Relaxed structures from a DFT study of an ordered alloy with Ta on 1 of 16 Mo sites in Mo (Im-3m); neutral Mo15Ta cell of symmetry Pm-3m, in tension along [100]

They can include metastable forms, forms that only their symmetry keeps from distorting, and reference structures, such as a clean host or a free molecule. Many lattices were held, and may come from another functional.

The crystal with its guest (Mo15Ta), relaxed in r2SCAN with the lattice free:
{"group": "Pm-3m", "cell": {"a": 6.32}, "sites": [["Mo", "1b", 0.5, 0.5, 0.5], ["Mo", "3c", 0, 0.5, 0.5], ["Mo", "3d", 0, 0, 0.5], ["Mo", "8g", 0.2514, 0.2514, 0.2514], ["Ta", "1a", 0, 0, 0]]}

The crystal with its guest (Mo15Ta), relaxed in r2SCAN with its tensile strain held at 1% and its other strains free:
{"group": "P4/mmm", "cell": {"a": 6.304, "c": 6.383}, "sites": [["Mo", "1b", 0, 0, 0.5], ["Mo", "1c", 0.5, 0.5, 0], ["Mo", "1d", 0.5, 0.5, 0.5], ["Mo", "2e", 0, 0.5, 0.5], ["Mo", "2f", 0, 0.5, 0], ["Mo", "8r", 0.2514, 0.2514, 0.2515], ["Ta", "1a", 0, 0, 0]]}

The crystal with its guest (Mo15Ta), relaxed in r2SCAN with its tensile strain held at 2.5% and its other strains free:
{"group": "P4/mmm", "cell": {"a": 6.281, "c": 6.478}, "sites": [["Mo", "1b", 0, 0, 0.5], ["Mo", "1c", 0.5, 0.5, 0], ["Mo", "1d", 0.5, 0.5, 0.5], ["Mo", "2e", 0, 0.5, 0.5], ["Mo", "2f", 0, 0.5, 0], ["Mo", "8r", 0.2513, 0.2513, 0.2517], ["Ta", "1a", 0, 0, 0]]}

The crystal with its guest (Mo15Ta), relaxed in r2SCAN with its tensile strain held at 5% and its other strains free:
{"group": "P4/mmm", "cell": {"a": 6.243, "c": 6.636}, "sites": [["Mo", "1b", 0, 0, 0.5], ["Mo", "1c", 0.5, 0.5, 0], ["Mo", "1d", 0.5, 0.5, 0.5], ["Mo", "2e", 0, 0.5, 0.5], ["Mo", "2f", 0, 0.5, 0], ["Mo", "8r", 0.2513, 0.2513, 0.2521], ["Ta", "1a", 0, 0, 0]]}

The crystal with its guest (Mo15Ta), relaxed in r2SCAN with its tensile strain held at 7.5% and its other strains free:
{"group": "P4/mmm", "cell": {"a": 6.207, "c": 6.794}, "sites": [["Mo", "1b", 0, 0, 0.5], ["Mo", "1c", 0.5, 0.5, 0], ["Mo", "1d", 0.5, 0.5, 0.5], ["Mo", "2e", 0, 0.5, 0.5], ["Mo", "2f", 0, 0.5, 0], ["Mo", "8r", 0.2512, 0.2512, 0.2524], ["Ta", "1a", 0, 0, 0]]}

The crystal with its guest (Mo15Ta), relaxed in r2SCAN with its tensile strain held at 10% and its other strains free:
{"group": "P4/mmm", "cell": {"a": 6.165, "c": 6.952}, "sites": [["Mo", "1b", 0, 0, 0.5], ["Mo", "1c", 0.5, 0.5, 0], ["Mo", "1d", 0.5, 0.5, 0.5], ["Mo", "2e", 0, 0.5, 0.5], ["Mo", "2f", 0, 0.5, 0], ["Mo", "8r", 0.2511, 0.2511, 0.2528], ["Ta", "1a", 0, 0, 0]]}

The crystal with its guest (Mo15Ta), relaxed in r2SCAN with its tensile strain held at 12.5% and its other strains free:
{"group": "P4/mmm", "cell": {"a": 6.117, "c": 7.11}, "sites": [["Mo", "1b", 0, 0, 0.5], ["Mo", "1c", 0.5, 0.5, 0], ["Mo", "1d", 0.5, 0.5, 0.5], ["Mo", "2e", 0, 0.5, 0.5], ["Mo", "2f", 0, 0.5, 0], ["Mo", "8r", 0.251, 0.251, 0.2533], ["Ta", "1a", 0, 0, 0]]}

The crystal with its guest (Mo15Ta), relaxed in r2SCAN with its tensile strain held at 15% and its other strains free:
{"group": "P4/mmm", "cell": {"a": 6.061, "c": 7.268}, "sites": [["Mo", "1b", 0, 0, 0.5], ["Mo", "1c", 0.5, 0.5, 0], ["Mo", "1d", 0.5, 0.5, 0.5], ["Mo", "2e", 0, 0.5, 0.5], ["Mo", "2f", 0, 0.5, 0], ["Mo", "8r", 0.251, 0.251, 0.2563], ["Ta", "1a", 0, 0, 0]]}

The crystal with its guest (Mo15Ta), relaxed in r2SCAN with its tensile strain held at 17.5% and its other strains free:
{"group": "P4/mmm", "cell": {"a": 6.001, "c": 7.426}, "sites": [["Mo", "1b", 0, 0, 0.5], ["Mo", "1c", 0.5, 0.5, 0], ["Mo", "1d", 0.5, 0.5, 0.5], ["Mo", "2e", 0, 0.5, 0.5], ["Mo", "2f", 0, 0.5, 0], ["Mo", "8r", 0.251, 0.251, 0.2596], ["Ta", "1a", 0, 0, 0]]}

The crystal with its guest (Mo15Ta), relaxed in r2SCAN with its tensile strain held at 13.45% and its other strains free:
{"group": "P4/mmm", "cell": {"a": 6.096, "c": 7.17}, "sites": [["Mo", "1b", 0, 0, 0.5], ["Mo", "1c", 0.5, 0.5, 0], ["Mo", "1d", 0.5, 0.5, 0.5], ["Mo", "2e", 0, 0.5, 0.5], ["Mo", "2f", 0, 0.5, 0], ["Mo", "8r", 0.2509, 0.2509, 0.2545], ["Ta", "1a", 0, 0, 0]]}

The crystal with its guest (Mo15Ta), relaxed in PBEsol with the lattice free:
{"group": "Pm-3m", "cell": {"a": 6.279}, "sites": [["Mo", "1b", 0.5, 0.5, 0.5], ["Mo", "3c", 0, 0.5, 0.5], ["Mo", "3d", 0, 0, 0.5], ["Mo", "8g", 0.2513, 0.2513, 0.2513], ["Ta", "1a", 0, 0, 0]]}

The crystal with its guest (Mo15Ta), relaxed in PBEsol with its tensile strain held at 1% and its other strains free:
{"group": "P4/mmm", "cell": {"a": 6.262, "c": 6.342}, "sites": [["Mo", "1b", 0, 0, 0.5], ["Mo", "1c", 0.5, 0.5, 0], ["Mo", "1d", 0.5, 0.5, 0.5], ["Mo", "2e", 0, 0.5, 0.5], ["Mo", "2f", 0, 0.5, 0], ["Mo", "8r", 0.2513, 0.2513, 0.2514], ["Ta", "1a", 0, 0, 0]]}

The crystal with its guest (Mo15Ta), relaxed in PBEsol with its tensile strain held at 2.5% and its other strains free:
{"group": "P4/mmm", "cell": {"a": 6.238, "c": 6.436}, "sites": [["Mo", "1b", 0, 0, 0.5], ["Mo", "1c", 0.5, 0.5, 0], ["Mo", "1d", 0.5, 0.5, 0.5], ["Mo", "2e", 0, 0.5, 0.5], ["Mo", "2f", 0, 0.5, 0], ["Mo", "8r", 0.2513, 0.2513, 0.2516], ["Ta", "1a", 0, 0, 0]]}

The crystal with its guest (Mo15Ta), relaxed in PBEsol with its tensile strain held at 5% and its other strains free:
{"group": "P4/mmm", "cell": {"a": 6.199, "c": 6.593}, "sites": [["Mo", "1b", 0, 0, 0.5], ["Mo", "1c", 0.5, 0.5, 0], ["Mo", "1d", 0.5, 0.5, 0.5], ["Mo", "2e", 0, 0.5, 0.5], ["Mo", "2f", 0, 0.5, 0], ["Mo", "8r", 0.2512, 0.2512, 0.252], ["Ta", "1a", 0, 0, 0]]}

The crystal with its guest (Mo15Ta), relaxed in PBEsol with its tensile strain held at 7.5% and its other strains free:
{"group": "P4/mmm", "cell": {"a": 6.16, "c": 6.75}, "sites": [["Mo", "1b", 0, 0, 0.5], ["Mo", "1c", 0.5, 0.5, 0], ["Mo", "1d", 0.5, 0.5, 0.5], ["Mo", "2e", 0, 0.5, 0.5], ["Mo", "2f", 0, 0.5, 0], ["Mo", "8r", 0.2511, 0.2511, 0.2525], ["Ta", "1a", 0, 0, 0]]}

The crystal with its guest (Mo15Ta), relaxed in PBEsol with its tensile strain held at 10% and its other strains free:
{"group": "P4/mmm", "cell": {"a": 6.118, "c": 6.907}, "sites": [["Mo", "1b", 0, 0, 0.5], ["Mo", "1c", 0.5, 0.5, 0], ["Mo", "1d", 0.5, 0.5, 0.5], ["Mo", "2e", 0, 0.5, 0.5], ["Mo", "2f", 0, 0.5, 0], ["Mo", "8r", 0.251, 0.251, 0.2529], ["Ta", "1a", 0, 0, 0]]}

The crystal with its guest (Mo15Ta), relaxed in PBEsol with its tensile strain held at 15% and its other strains free:
{"group": "P4/mmm", "cell": {"a": 6.006, "c": 7.221}, "sites": [["Mo", "1b", 0, 0, 0.5], ["Mo", "1c", 0.5, 0.5, 0], ["Mo", "1d", 0.5, 0.5, 0.5], ["Mo", "2e", 0, 0.5, 0.5], ["Mo", "2f", 0, 0.5, 0], ["Mo", "8r", 0.251, 0.251, 0.2573], ["Ta", "1a", 0, 0, 0]]}

The crystal with its guest (Mo15Ta), relaxed in PBEsol with its tensile strain held at 13.75% and its other strains free:
{"group": "P4/mmm", "cell": {"a": 6.039, "c": 7.142}, "sites": [["Mo", "1b", 0, 0, 0.5], ["Mo", "1c", 0.5, 0.5, 0], ["Mo", "1d", 0.5, 0.5, 0.5], ["Mo", "2e", 0, 0.5, 0.5], ["Mo", "2f", 0, 0.5, 0], ["Mo", "8r", 0.251, 0.251, 0.2545], ["Ta", "1a", 0, 0, 0]]}

The crystal with its guest (Mo15Ta), relaxed in PBEsol with its tensile strain held at 12.5% and its other strains free:
{"group": "P4/mmm", "cell": {"a": 6.067, "c": 7.064}, "sites": [["Mo", "1b", 0, 0, 0.5], ["Mo", "1c", 0.5, 0.5, 0], ["Mo", "1d", 0.5, 0.5, 0.5], ["Mo", "2e", 0, 0.5, 0.5], ["Mo", "2f", 0, 0.5, 0], ["Mo", "8r", 0.251, 0.251, 0.2541], ["Ta", "1a", 0, 0, 0]]}

The crystal with its guest (Mo15Ta), relaxed in RPBE with the lattice free:
{"group": "Pm-3m", "cell": {"a": 6.37}, "sites": [["Mo", "1b", 0.5, 0.5, 0.5], ["Mo", "3c", 0, 0.5, 0.5], ["Mo", "3d", 0, 0, 0.5], ["Mo", "8g", 0.2515, 0.2515, 0.2515], ["Ta", "1a", 0, 0, 0]]}

The crystal with its guest (Mo15Ta), relaxed in RPBE with its tensile strain held at 1% and its other strains free:
{"group": "P4/mmm", "cell": {"a": 6.354, "c": 6.434}, "sites": [["Mo", "1b", 0, 0, 0.5], ["Mo", "1c", 0.5, 0.5, 0], ["Mo", "1d", 0.5, 0.5, 0.5], ["Mo", "2e", 0, 0.5, 0.5], ["Mo", "2f", 0, 0.5, 0], ["Mo", "8r", 0.2514, 0.2514, 0.2515], ["Ta", "1a", 0, 0, 0]]}

The crystal with its guest (Mo15Ta), relaxed in RPBE with its tensile strain held at 2.5% and its other strains free:
{"group": "P4/mmm", "cell": {"a": 6.33, "c": 6.529}, "sites": [["Mo", "1b", 0, 0, 0.5], ["Mo", "1c", 0.5, 0.5, 0], ["Mo", "1d", 0.5, 0.5, 0.5], ["Mo", "2e", 0, 0.5, 0.5], ["Mo", "2f", 0, 0.5, 0], ["Mo", "8r", 0.2514, 0.2514, 0.2517], ["Ta", "1a", 0, 0, 0]]}

The crystal with its guest (Mo15Ta), relaxed in RPBE with its tensile strain held at 5% and its other strains free:
{"group": "P4/mmm", "cell": {"a": 6.291, "c": 6.688}, "sites": [["Mo", "1b", 0, 0, 0.5], ["Mo", "1c", 0.5, 0.5, 0], ["Mo", "1d", 0.5, 0.5, 0.5], ["Mo", "2e", 0, 0.5, 0.5], ["Mo", "2f", 0, 0.5, 0], ["Mo", "8r", 0.2513, 0.2513, 0.2522], ["Ta", "1a", 0, 0, 0]]}

The crystal with its guest (Mo15Ta), relaxed in RPBE with its tensile strain held at 7.5% and its other strains free:
{"group": "P4/mmm", "cell": {"a": 6.253, "c": 6.848}, "sites": [["Mo", "1b", 0, 0, 0.5], ["Mo", "1c", 0.5, 0.5, 0], ["Mo", "1d", 0.5, 0.5, 0.5], ["Mo", "2e", 0, 0.5, 0.5], ["Mo", "2f", 0, 0.5, 0], ["Mo", "8r", 0.2512, 0.2512, 0.2526], ["Ta", "1a", 0, 0, 0]]}

The crystal with its guest (Mo15Ta), relaxed in RPBE with its tensile strain held at 10% and its other strains free:
{"group": "P4/mmm", "cell": {"a": 6.21, "c": 7.007}, "sites": [["Mo", "1b", 0, 0, 0.5], ["Mo", "1c", 0.5, 0.5, 0], ["Mo", "1d", 0.5, 0.5, 0.5], ["Mo", "2e", 0, 0.5, 0.5], ["Mo", "2f", 0, 0.5, 0], ["Mo", "8r", 0.2511, 0.2511, 0.253], ["Ta", "1a", 0, 0, 0]]}

The crystal with its guest (Mo15Ta), relaxed in RPBE with its tensile strain held at 15% and its other strains free:
{"group": "P4/mmm", "cell": {"a": 6.099, "c": 7.325}, "sites": [["Mo", "1b", 0, 0, 0.5], ["Mo", "1c", 0.5, 0.5, 0], ["Mo", "1d", 0.5, 0.5, 0.5], ["Mo", "2e", 0, 0.5, 0.5], ["Mo", "2f", 0, 0.5, 0], ["Mo", "8r", 0.251, 0.251, 0.2574], ["Ta", "1a", 0, 0, 0]]}

The crystal with its guest (Mo15Ta), relaxed in RPBE with its tensile strain held at 12.5% and its other strains free:
{"group": "P4/mmm", "cell": {"a": 6.16, "c": 7.166}, "sites": [["Mo", "1b", 0, 0, 0.5], ["Mo", "1c", 0.5, 0.5, 0], ["Mo", "1d", 0.5, 0.5, 0.5], ["Mo", "2e", 0, 0.5, 0.5], ["Mo", "2f", 0, 0.5, 0], ["Mo", "8r", 0.251, 0.251, 0.2545], ["Ta", "1a", 0, 0, 0]]}
